formula  symmetry  functional  remark  result
Y4TaN5  I4  DFT-r2SCAN  -  formation enthalpy -1.78 eV per atom
orthorhombic Ba₈Hf₃O₂₄Sb₄  Cmmm, No. 65  DFT-r2SCAN  -  total magnetic moment per atom 0.00 Bohr magnetons per atom
orthorhombic Ca₂N₂Sr(001) slab  Pbcn, No. 60  r2SCAN+U  may be polar  surface energy 1.03 J m⁻²
monoclinic CsLaO₆Th₂(001) slab  C2/m, No. 12  DFT-r2SCAN  -  ionization potential (semilocal DFT) 1.96 eV; electron affinity χ from a semilocal functional -1.36 eV